DFT results

## uncovered (110) face of molybdenum, surface Mo atom (bonded to 10 Mo, and to N of the adsorbate; 0.1 Å above the adsorbate-free surface's top heavy atom) beside intact adsorbed SiH3(NEt2), adsorption density 0.89 nm⁻²
r2SCAN on r2SCAN+rVV10 geometries results
remark: at best metastable, as a reacted form is lower
Bader charge of Mo (ground state): 0.27 e
Bader charge of Mo (with the core hole, counting its charge): -0.19 e